amorphous Ga-Zn-O with Ga:Zn = 2:1, Ga atom (bonded to 4 O at 1.82 to 1.85 Å), defect-free quenched configuration #8 by r2SCAN with semicore states (remark: such values missed their lab check; a learned potential made the glass) → C_Q(⁷¹Ga) -8.4 MHz
Ga<sub>2</sub>O<sub>3</sub> in the amorphous state, Ga atom (bonded to 4 O at 1.77 to 1.95 Å), defect-free quenched configuration #7 by r2SCAN with semicore states (remark: such values missed their lab check; a learned potential made the glass; the sign means little, as η is near 1) → C_Q(⁷¹Ga) 25.6 MHz
amorphous Ga-Zn oxide (Ga:Zn = 5:1), Ga atom (bonded to 5 O; to 4 O without the defect; 2.47 Å from the defect) at interstitial H (charge -1; as a hydroxyl; nearest metals Zn at 2.5 Å, Ga at 2.5 Å, Ga at 2.5 Å, Ga at 2.6 Å and Ga at 2.8 Å) by HSE06 on r2SCAN geometries (remark: such values missed their lab check; a learned potential made the glass; metals trap two of the electrons; includes a lasting rearrangement of the glass) → C_Q(⁷¹Ga) 15.4 MHz
amorphous In-Ga-Zn oxide (In:Ga:Zn = 1:4:1), Ga atom (bonded to 4 O; 2.64 Å from the defect) at an O vacancy holding two H (charge 0; as two H on metals; the missing O was bonded to 1 In, 1 Ga and 1 Zn; nearest metals Ga at 1.7 Å, Zn at 2.1 Å, In at 2.3 Å, Ga at 3.3 Å and Ga at 3.7 Å) by HSE06 on r2SCAN geometries (remark: such values missed their lab check; a learned potential made the glass) → C_Q(⁷¹Ga) -13.9 MHz
amorphous In-Ga-O with In:Ga = 1:2, Ga atom (bonded to 5 O; 3.78 Å from the defect) at interstitial H (charge -1; as H on metal; nearest metals Ga at 1.6 Å, In at 2.5 Å, Ga at 2.7 Å, Ga at 2.8 Å and In at 3.5 Å) by LAK on r2SCAN geometries (remark: such values missed their lab check; a learned potential made the glass; usually not the lowest form at this charge; includes a lasting rearrangement of the glass) → C_Q(⁷¹Ga) 13.2 MHz
a-InGaZnO (In:Ga:Zn = 2:3:1), Ga atom (bonded to 4 O at 1.83 to 1.86 Å) (the highest in coupling of 3 such), defect-free quenched configuration #7 by r2SCAN with semicore states (remark: such values missed their lab check; a learned potential made the glass; the sign means little, as η is near 1) → C_Q(⁷¹Ga) -17.0 MHz